First-principles data

| formula | system | functional | remark | mean energy of the Zr d level in the conduction band (above the valence band edge) [eV] | bottom of the Zr d level in the conduction band (above the valence band edge) [eV] | top of the Zr d level in the conduction band (above the valence band edge) [eV] | filling of the Zr d level in the conduction band [%] | share on Zr of the Zr d level in the conduction band [%] |
|---|---|---|---|---|---|---|---|---|
| Zn2SnO4 (P4122) with substitutional Zr_Sn on 6.25% of Sn sites, 7.7×10²⁰ /cm³ | periodic array of neutral dopants, at the undoped r2SCAN lattice, no spin-orbit coupling | LAK on r²SCAN geometries | not checked against measurements | 5.28 | 4.87 | 5.52 | 0.0 | 62 |